Simulation summary

HSE gives BaNbO₂N [Pmc2₁] a theoretical smallest direct gap of 2.78 eV. r²SCAN gives NaVP₂S₆ [Fdd2] a theoretical smallest direct gap of 0.77 eV. r²SCAN gives Li4ZrTiO6 [C2/m] a theoretical smallest direct gap of 3.26 eV. HSE06+D3 gives nickel disulfide [Pnnm] a theoretical smallest direct gap of 2.02 eV and a ρ of 4.42 g/cc. Experimentally, NiS2 (Pa-3) has a density of 4.45 g/cm³ (pycnometry). HSE predicts that Mg₃Zn₂BeN₄ [I2₁2₁2₁] has a theoretical smallest direct gap of 2.30 eV and a ρ of 4.07 g/cc. GGA-PBE predicts that LiCrF₄ [P2/c] has a theoretical smallest direct gap of 1.85 eV. r²SCAN gives aluminum metaphosphate [R32] a theoretical smallest direct gap of 6.83 eV. HSE gives Mg₂AlSi₂N₅ [P1] a theoretical smallest direct gap of 5.43 eV. HSE predicts that Hg₂S [Pnma] has a theoretical smallest direct gap of 1.35 eV. HSE gives SrLaScO₄ [Cmc2₁] a theoretical smallest direct gap of 5.40 eV. HSE gives RbV₂HS₂ [P4/mmm] a theoretical smallest direct gap of 2.16 eV and a ρ of 3.76 g/cc. HSE predicts that K₂BaSnTe₄ [I-42m] has a theoretical smallest direct gap of 1.57 eV. HSEsol gives SrCu2ThTe4 [P-3m1] a theoretical smallest direct gap of 1.06 eV, a ρ of 6.67 g/cc and a signed distance to the hull of all other phases (positive above) of 70 meV per atom. HSE predicts that sodium trifluoroberyllate [Pbcm] has a theoretical smallest direct gap of 9.48 eV. HSE predicts that alpha-quartz BeF2 [P3121] has a theoretical smallest direct gap of 10.82 eV, a ρ of 2.25 g/cc and a signed distance to the hull of all other phases (positive above) of -1999 meV per atom. In experiments on BeF2 (amorphous, glass), the density is 1.99 g/cm³. HSE predicts that RbMgP [P4/nmm] has a theoretical smallest direct gap of 2.35 eV, a ρ of 2.91 g/cc and a signed distance to the hull of all other phases (positive above) of -103 meV per atom.